First-principles data

| formula | symmetry | system | method | remark | result |
|---|---|---|---|---|---|
| RbKNaBi | F-43m | - | SCAN+rVV10 | - | average volume per atom 35.3 Å³ per atom |
| LuSbO₄ | P2/c, #13 | - | GGA-PBEsol | - | isotropic shear modulus μ (Hill approximation) 58.05 GPa; Hill-averaged Young's modulus 146.6 GPa; ν_VRH 0.263; speed of sound (longitudinal, polycrystalline) 4.717 km/s; transverse elastic wave velocity in the polycrystal 2.677 km/s |
| GaAlCu₂Se₂Te₂ | C2, #5 | - | HSE06 hybrid DFT | - | density 5.329 g/cm³; average nearest-neighbor distance ⟨dNN⟩ 2.483 Å; lattice parameter a 8.299 Å; lattice parameter b 11.52 Å; length of lattice vector c 5.850 Å; cell angle beta (conventional cell) 134.8 deg |
| In₂Ge₂ScGaTe₆ | C2, #5 | - | r2SCAN meta-GGA | - | minimum optical phonon frequency ω_min at the Γ point (imaginary modes negative) -74.01 cm^-1 |
| Zr₂TiN | Immm, #71 | in the HfZr₂N lattice | GGA-PBEsol | - | minimum optical phonon frequency ω_min at the Γ point (imaginary modes negative) 160.3 cm^-1 |
| Zn₂PbCs₂Se₃S | Cm, #8 | - | DD-r2SCANH | - | calculated electronic band gap 2.63 eV |
| IrTi₂ | I4/mcm, #140 | - | r2SCAN meta-GGA | - | minimum optical phonon frequency ω_min at the Γ point (imaginary modes negative) 98.75 cm^-1 |
| AlCo₂Mn | Fm-3m, #225 | +0.8% isotropic strain within the (001) plane | PBEsol+DMFT | - | maximum PM-phase persistent d-shell moment 3.234 μB; largest instantaneous d-electron local moment 3.458 μB |
| NbCu | Pmmn | - | r2SCAN meta-GGA | - | average volume per atom 15.1 Å³ per atom |
| SrSnF6 | R-3m | - | r2SCAN meta-GGA | doubtful | hole effective mass mh* harmonically averaged over directions 2.720 m_0 |
| In₂TeSe | Cm, #8 | uniaxial strain ε = +2% along [010] | HSE06+D3 | - | minimum optical phonon frequency ω_min at the Γ point (imaginary modes negative) 60.50 cm^-1 |
| GeSnS₄ | I-4, #82 | - | GGA-PBEsol | - | electron effective mass 0.33 m_0 |
| PbMgSe₂ | P-3m1, #164 | - | r2SCAN meta-GGA | - | formation energy from the elements -0.99 eV per atom |
| AgCo7 | P4/mmm | - | r2SCAN meta-GGA | - | density 9.226 g/cm³; average nearest-neighbor distance ⟨dNN⟩ 2.471 Å; lattice parameter a 2.561 Å; average Co-site bond length (12 nearest neighbors) 2.528 Å |
| GaAs | P63/mmc | - | WC | doubtful | ⟨vF⟩ 8.454 10⁵ m/s |
| In₃BaSb | I4mm, #107 | - | HSE06 hybrid DFT | - | calculated electronic band gap 0.00 eV |